Task: estimate the transition-state theory on r2SCAN+rVV10 result for the reaction MoCl5 → MoCl4* + Cl* at a full inhibitor layer of butanethiol (bound by BuSH → C4H9S* + ½ H2; 5.9 per nm²) on clean Cu(100) (1.01 nm² supercell, gas pressure 10 Pa) (remark: not checked against measurements; a product has no bond to the surface, and might desorb; an unconfirmed saddle; each molecule is taken to wait as the bound ion; the adsorbed precursor is ionized, so this holds only at about one per cell; the product can fall back, so it assumes a further step that takes 1 s; with estimated vibrations).
Answer: log10 of the net rate per site in s⁻¹, ignoring competing reactions (250 °C) -6.8, log10 of the net rate per site in s⁻¹, ignoring competing reactions (400 °C) -7.2 and log10 of the net rate per site in s⁻¹, ignoring competing reactions (550 °C) -8.2

Task: estimate the optB88-vdW//r2SCAN+rVV10 result for the reaction Mo(CO)6 → Mo(CO)5* + CO* at a full inhibitor layer of 1,3-dimethylimidazol-2-ylidene (bound by IMe → C5H7N2* + ½ H2; 3.4 per nm²) on bare TiN(100) (1.78 nm² cell) (remark: not checked against measurements; an unconfirmed saddle; its electronic state is in doubt; the adsorbed precursor is ionized, so this holds only at about one per cell).
Answer: activation barrier (from the adsorbed state) 0.61 eV

Q: What does optB88-vdW//r2SCAN+rVV10 give for the reaction GaCl3 → GaCl2* + Cl* at a full inhibitor layer of (dimethylamino)trimethylsilane (bound by SiMe3(NMe2) + H* → SiC3H9* + C2H7N; 2.5 per nm²), less one molecule per cell, on a-HfO₂ with a surface OH coverage of 6.7 per nm² (1.19 nm² periodic slab model) (remark: not checked against measurements; one patch of a glass that a learned potential made)?
A: The reaction energy (from the separated reactants to the adsorbed products) is -2.00 eV.

Task: estimate the r2SCAN+rVV10 result for HfCl4 adsorbed on a full inhibitor layer of butylsilane (bound by SiH3(nBu) → SiC4H11* + ½ H2; 4.7 per nm²) on clean W(110) (1.48 nm² periodic slab model) (remark: not checked against measurements).
Answer: molecular adsorption energy (negative if bound) -0.36 eV

Q: What does transition-state theory on optB88-vdW//r2SCAN+rVV10 give for the reaction O-H* + MoCl5 → O-MoCl4* + HCl at a full inhibitor layer of (dimethylamino)trimethylsilane (bound by SiMe3(NMe2) + H* → SiC3H9* + C2H7N; 2.5 per nm²), less one molecule per cell, on α-cristobalite SiO2(101) with 4.9 single silanols per nm² (1.63 nm² cell, gas at 10 Pa) (remark: not checked against measurements; an unconfirmed saddle; with estimated vibrations)?
A: The log10 of the net rate per site in s⁻¹, ignoring competing reactions (250 °C) is 1.8, the log10 of the net rate per site in s⁻¹, ignoring competing reactions (400 °C) is 0.9 and the log10 of the net rate per site in s⁻¹, ignoring competing reactions (550 °C) is 0.4.

Q: What does optB88-vdW//r2SCAN+rVV10 give for tetrakis(dimethylamido)hafnium adsorbed on a full inhibitor layer of butanethiol (bound by BuSH → C4H9S* + H*; 4.4 per nm²) on bare NiSi(010) slab cut from the Pnma cell with b as its shortest edge (1.13 nm² periodic slab model) (remark: not checked against measurements; crowded by its periodic images; the slab has a lower form)?
A: The molecular adsorption energy (negative if bound) is -1.04 eV.

Q: What does r2SCAN+rVV10 give for tricarbonyl(trimethylenemethane)ruthenium adsorbed on a full inhibitor layer of 3-hexyne (bound by hexyne + H* → C6H11*; 2.7 per nm²), less one molecule per cell, on amorphous WO3 with 4.1 OH per nm² (a model of tungsten's native oxide) (1.46 nm² cell) (remark: not checked against measurements; one patch of a glass that a learned potential made)?
A: The molecular adsorption energy (negative if bound) is -0.73 eV.

Q: What does transition-state theory on rev-vdW-DF2//r2SCAN+rVV10 give for tetrakis(dimethylamido)hafnium adsorbed on a full inhibitor layer of (diethylamino)trimethylsilane (bound by SiMe3(NEt2) → SiC7H18N* + ½ H2; 1.9 per nm²), less one molecule per cell, on bare Ru(0001) (1.57 nm² cell) (remark: not checked against measurements; the inhibitors move aside, over an unknown barrier; with estimated vibrations)?
A: The Arrhenius activation energy of molecular desorption (250 °C) is 2.89 eV, the log10 of the rate constant of molecular desorption in s⁻¹ (150 °C) is -10.9, the log10 of the rate constant of molecular desorption in s⁻¹ (250 °C) is -4.3 and the log10 of the rate constant of molecular desorption in s⁻¹ (350 °C) is 0.1.

Q: What does r2SCAN+rVV10 give for the reaction [C6H6N]* + GaCl3 → Cl* + [C6H6N]GaCl2 at a full inhibitor layer of aniline (bound by aniline + OH* → C6H6N* + H2O; 4.5 per nm²), less one molecule per cell, on amorphous Al2O3 with 7.2 OH per nm² (1.11 nm² cell) (remark: not checked against measurements; from a constrained structure, not a true saddle; one patch of a glass that a learned potential made; the slab has a lower form)?
A: The transition-state energy (relative to the separated reactants) is -0.36 eV and the activation barrier (from the adsorbed state) is 0.91 eV.

Task: estimate the optB88-vdW//r2SCAN+rVV10 result for MoO2Cl2 adsorbed on a full inhibitor layer of ethanol (bound by EtOH + OH* → C2H5O* + H2O; 3.4 per nm²), less one molecule per cell, on a-MoO₃ surface (4.1 OH nm⁻²) representing the native oxide of molybdenum (1.46 nm² periodic slab model) (remark: not checked against measurements; one patch of a glass that a learned potential made).
Answer: molecular adsorption energy (negative if bound) -0.97 eV

Q: What does transition-state theory on optB88-vdW//r2SCAN+rVV10 give for (cyclopentadienyl)tris(dimethylamido)hafnium adsorbed on amorphous Si₃N₄ with 4.3 NH₂ and 4.3 NH per 100 Å² of surface (1.16 nm² periodic slab model) (remark: not checked against measurements; a lower, reacted state exists; one patch of a glass that a learned potential made; the slab has a lower form)?
A: The Arrhenius activation energy of molecular desorption (250 °C) is 1.16 eV, the log10 of the rate constant of molecular desorption in s⁻¹ (150 °C) is 5.3, the log10 of the rate constant of molecular desorption in s⁻¹ (250 °C) is 8.0, the log10 of the rate constant of molecular desorption in s⁻¹ (350 °C) is 9.8 and the log10 of the rate constant of molecular desorption in s⁻¹ (450 °C) is 11.0.

Task: estimate the RPBE//r2SCAN+rVV10 result for the reaction HfCp2Me2 → C12H15Hf* + H* (by C-H scission; HfCp2Me2 = bis(cyclopentadienyl)dimethylhafnium) on bare Mo(110) (1.12 nm² cell) (remark: r2SCAN+rVV10 missed its lab check on barriers; a lower path may exist; other bonds change too; the adsorbed molecule has a nearly broken bond; the saddle may be that of another motion).
Answer: activation barrier (from the adsorbed state) 0.08 eV

Q: What does transition-state theory on optB88-vdW//r2SCAN+rVV10 give for the reaction [C4H10O3P]* + Ru(tmm)(CO)3 → [C4H10O3P]Ru(tmm)(CO)2* + CO (Ru(tmm)(CO)3 = tricarbonyl(trimethylenemethane)ruthenium) at a full inhibitor layer of butylphosphonic acid (bound by BuPO3H2 → PC4H10O3* + H*; 2.8 per nm²) on wurtzite CoO(0001) with 5.7 bridging OH per nm² (a model of native cobalt oxide) (1.40 nm² supercell, gas pressure 10 Pa) (remark: not checked against measurements; an unconfirmed saddle; this method nearly closes the oxide's gap; with estimated vibrations)?
A: The log10 of the net rate per site in s⁻¹, ignoring competing reactions (150 °C) is -11.7, the log10 of the net rate per site in s⁻¹, ignoring competing reactions (250 °C) is -9.6 and the log10 of the net rate per site in s⁻¹, ignoring competing reactions (350 °C) is -8.1.

Q: What does r2SCAN+rVV10 give for the reaction Ru(tmm)(CO)3 → RuC7H6O3* (in which the surface's O-H bond parts; Ru(tmm)(CO)3 = tricarbonyl(trimethylenemethane)ruthenium) on hydroxylated hexagonal La₂O₃(0001) slab with a surface OH concentration of 10.0 nm⁻² (1.20 nm² periodic slab model) (remark: not checked against measurements; the slab has a lower form; the surface has many forms, and lower ones may exist)?
A: The reaction energy (from the separated reactants to the adsorbed products) is -1.27 eV.